DFT results

Q: What does PET-OMat-S (machine-learned potential) give for Pt₃Zn₃As₂ (Pmm2)?
A: The volume is 16 Å^3/atom.

Q: What does vdW-DF-cx give for Mg₂Zn₂SeTe₃ (R3m)?
A: The electron effective mass is 0.12 m₀.